Simulation summary

crystal  space group  system  method  E_f [eV atom⁻¹]  experimental value
LaGaMoO6  P21/m  -  r²SCAN  -2.6  -
Cr5Sn  #164  -  GGA-PBEsol  0.2  -
GeTe4Tm2  #13  -  r2SCAN+rVV10  -1.2  -
Th11Os14Ta4B2O20  P4/mmm  -  r²SCAN  -2.6  -
O4ScSrY  #189  -  r²SCAN  -3.6  -
ZrOSe  P4/nmm  -  r2SCAN+rVV10  -2.7  -
O5Pd3Sn  #1  -  r2SCAN+rVV10  -0.8  -
CaHfO  P3m1  -  r²SCAN  -2.1  -
Cs7In5O22Si6  #6  -  r2SCANh  -2.3  -
H6IrK2Li  #164  -  r²SCAN  -0.5  -
GeRu2O7  P-1  -  r2SCAN+rVV10  -1.2  -
Cs2ErInBr6  I4/m  -  r2SCAN+rVV10  -1.9  -
Mo3CrC3  Amm2  -  r²SCAN  0.0  -
Ir2VO7  P-1  -  r2SCAN+rVV10  -1.4  -
MnFeGa2  Pmmn  -  r²SCAN  -0.1  -
Al2MnRh  #139  -  GGA-PBEsol  -0.6  -
Cr2GaGe  #25  -  r²SCAN  0.0  -
Al4Si3  P-4m2  -  r²SCAN  0.0  -
B3Nb2Rh2  #63  -  r²SCAN  -0.6  -
Al2GaO6Sc  #146  -  r²SCAN  -3.1  -
Ag9As5Zr2  #11  NSP calculation  r2SCAN+rVV10  -0.3  -
CuNiHfO4  Pc  -  r2SCAN+U  -2.2  -
GdCrO4  I41/amd  -  r2SCAN+U  -2.7  -
CO3Sr  #189  -  r²SCAN  -2.1  CO3Sr (strontianite, Pnma): formation enthalpy -1218 kJ/mol, or -2.525 eV/atom (298 K)
Bi3Cu3Si2  #1  -  r2SCAN+rVV10  0.0  -
AgAuO·H2O  #1  -  r2SCAN+rVV10  -0.6  -
La5OPbSi2  #140  -  r²SCAN  -1.3  -
CLaMn3  #166  -  r²SCAN  0.2  -
LiO4V3  #214  -  r²SCAN  -2.4  -
Hf(CO3)2  P63/mmc  -  r2SCAN+rVV10  -2.1  -
NbO2  #81  -  GGA-PBEsol  -2.5  NbO2 (I41/a): formation enthalpy -2.761 eV/atom (298 K)
Hf3N5Sc  #63  -  r²SCAN  -1.9  -